{"formula": "Rb2KSc(BO3)2", "sg": "P-3m1, trigonal", "xc": "HSE06", "static dielectric constant": 9}
{"formula": "HgWO4", "sg": "C2/c", "xc": "r²SCAN+D4", "static dielectric constant": 12}
{"formula": "LiMgZn3P3", "sg": "Cm, monoclinic", "xc": "r²SCAN+rVV10", "static dielectric constant": 15}
{"formula": "CaPb2S3", "sg": "P-3m1, trigonal", "xc": "r2SCAN", "static dielectric constant": 51}
{"formula": "Sn2SeBr2", "sg": "R-3m, rhombohedral", "xc": "r²SCAN+rVV10", "static dielectric constant": 204}
{"formula": "SrSbO2Br", "sg": "Cmcm, orthorhombic", "xc": "HSE06", "static dielectric constant": 12}
{"formula": "NaBiSe2", "sg": "R-3m, rhombohedral", "xc": "r2SCAN", "static dielectric constant": 46}
{"formula": "Na3TeF", "sg": "Pm-3m", "xc": "r2SCAN", "static dielectric constant": 9}